According to rev-vdW-DF2, splitting of CCHCO* into co-products CHC* and CO* on the (111) face of rhodium (remark: this method missed its lab check) has an Ea from the adsorbed reactant of 0.63 eV.
At the RPBE//rev-vdW-DF2 level, the reaction Al(CH3CH(CH2)CH3)2(N(CH3)2)* → Al(CH3CH(CH2)CH3)2* + N(CH3)2* on Al-terminated Al3Ta(110) shows an Ea from the adsorbed reactant of 0.60 eV and a transition-state energy relative to the gas-phase reactant of 0.41 eV.
At the rev-vdW-DF2 level, the reaction Ti(CH3)2(Cp)* → Ti(CH3)(Cp)* + CH3* on Si-terminated C49-TiSi2(021) (axes a < c < b) (remark: this method missed its lab check) shows an Ea from the adsorbed reactant of 0.60 eV.
At the rev-vdW-DF2 level, the dissociation of SiCl3F* into SiCl2F* and Cl* on Si-terminated hexagonal MoSi2(10-11) (remark: this method missed its lab check) shows an Ea from the adsorbed reactant of 0.81 eV and a transition-state energy relative to the gas-phase reactant of 0.40 eV.
According to optB88-vdW//rev-vdW-DF2, the reaction Al(Me-amd)(CH3)* → Al(CH3)* + Me-amd* on Ru(0001) (Me-amd: N,N'-dimethylacetamidinate) (remark: the same calculation in rev-vdW-DF2 missed its lab check) has an Ea from the adsorbed reactant of 0.36 eV.
At the RPBE//rev-vdW-DF2 level, bond cleavage in adsorbed SiH2N(C(CH3)(NCH(CH3)2))(CH(CH3)2) yielding the adsorbates SiHN(C(CH3)(NCH(CH3)2))(CH(CH3)2) and H on CoSi(100) with mixed Co/Si termination shows an Ea from the adsorbed reactant of 0.28 eV.
According to r2SCAN+rVV10//rev-vdW-DF2, the reaction cyclo[C(CF3)CHC(CF3)OSiO]* → SiOC(CF3)(CHC(CF3)(O))* on Ir(211) (remark: the same calculation in rev-vdW-DF2 missed its lab check) has an Ea from the adsorbed reactant of 0.59 eV.
According to optB88-vdW//rev-vdW-DF2, the loss of one Cl atom from adsorbed MoCl3 to the Mo(111) surface, leaving MoCl2* and Cl* (remark: the same calculation in rev-vdW-DF2 missed its lab check) has an Ea from the adsorbed reactant of 0.21 eV.
According to RPBE//rev-vdW-DF2, the bond-breaking step that turns adsorbed CH2CCH2 into adsorbed CH2CCH plus hydrogen adatom on Al/Rh-terminated RhAl(110) has an Ea from the adsorbed reactant of 0.77 eV and a transition-state energy relative to the gas-phase reactant of 0.12 eV.
According to rev-vdW-DF2, the reaction NHNH* → 2 NH* on N-terminated ε-TaN(10-11) (remark: this method missed its lab check) has an Ea from the adsorbed reactant of 0.92 eV and a transition-state energy relative to the gas-phase reactant of -3.63 eV.
At the optB88-vdW//rev-vdW-DF2 level, the reaction cyclo[CH(O)CHCHCHCHCHCHCH]* → cyclo[CHCHCHCHCHCHCHCH]* + O* on Cu(111) (remark: the same calculation in rev-vdW-DF2 missed its lab check) shows an Ea from the adsorbed reactant of 0.20 eV.
According to r2SCAN+rVV10//rev-vdW-DF2, the surface reaction Mo(C6H6)2_ads → Mo(C6H6)_ads + C6H6_ads on Mo3Si(110), Si termination (remark: the same calculation in rev-vdW-DF2 missed its lab check; the path may rise further; only an estimate, as no saddle converged) has an Ea from the adsorbed reactant of 2.35 eV and a transition-state energy relative to the gas-phase reactant of 1.24 eV.